Calculated properties

Q: What does r2SCAN on r2SCAN+rVV10 geometries give for a surface Al atom (bonded to 5 O; 1.9 Å below the adsorbate-free surface's top heavy atom) beside intact adsorbed AlMe2(OiPr) on amorphous Al2O3 with 7.2 OH per nm² (coverage 0.90 per nm²) (remark: one small patch, and a learned potential made the glass; the surface is metastable, as it has a lower form; a bond of the surface opens)?
A: The ground-state QTAIM charge of Al is 2.50 e and the Bader charge on core-ionised Al, counting the hole's positive charge is 2.95 e.